First-principles data

At the RPBE level, tetragonal Zr2HfCN2 in I4/mmm, tetragonal (lattice parameters set to Ti2HfCN2 values) shows a near-Fermi-level density of states (DOS, window half-width ≈ 0.2 eV) of 0.234 states/eV per atom.